Computed values

harmonic transition-state theory on optB88-vdW//rev-vdW-DF2 gives the reaction SiCl* → Cl* + Si* on Ru(0001) (remark: the same calculation in rev-vdW-DF2 missed its lab check on barriers) a log10 of the forward rate coefficient in s⁻¹ at 200 °C of 7.6, a log10 of the forward rate coefficient in s⁻¹ at 300 °C of 8.5, a log10 of the forward rate coefficient in s⁻¹ at 400 °C of 9.1 and a log10 of the site-normalized backward rate constant in s⁻¹ at unit coverages, 300 °C of 6.3.
harmonic transition-state theory on RPBE//rev-vdW-DF2 gives the surface reaction SiH4_ads → SiH3_ads + H_ads on Mo(110) with 8.9 × 10¹⁴ cm⁻² of preadsorbed Cl (1.12 nm² cell) (remark: an adsorbed state may be short-lived; it may split as it lands; the layer rearranges into a higher form than its reference, and a lower one may exist; the barrier may be far too high, as the top wasn't joined to the reactant; getting through the layer probably has a higher barrier; no saddle, as the path falls straight to the products; the reactant is unbound in this method, so this means little) a log10 of the forward rate coefficient in s⁻¹ at 200 °C of -3.0, a log10 of the forward rate coefficient in s⁻¹ at 300 °C of -0.8 and a log10 of the forward rate coefficient in s⁻¹ at 400 °C of 0.8.
harmonic transition-state theory on r2SCAN+rVV10//rev-vdW-DF2 predicts that the reaction RhCl(PF3)2* + BH2* → Rh(PF3)2* + BH2Cl* on Rh(211) (remark: the same calculation in rev-vdW-DF2 missed its lab check on barriers; a bond is so stretched that an adsorbate may be little more than its pieces; the barrier may be far too high, as the path may not begin at the reactant's lowest pose; the path may not begin at the reactant's pose; only an estimate, as no saddle converged; the slab's lower magnetic state isn't used; further bonds break past the saddle) has a log10 k_fwd (s⁻¹ per site, unit coverages) at 200 °C of 2.9, a log10 k_fwd (s⁻¹ per site, unit coverages) at 300 °C of 4.5 and a log10 k_fwd (s⁻¹ per site, unit coverages) at 400 °C of 5.6.